DFT results

cubic TaAgO3, in the unit cell of KTaO3 by r²SCAN -> harmonic average of the effective mass of holes over crystal directions 1.637 m_0, G_VRH 97.44 GPa, aggregate Young's modulus Y (VRH) 252.0 GPa, elastic tensor component C11 415.9 GPa, elastic tensor component C12 96.44 GPa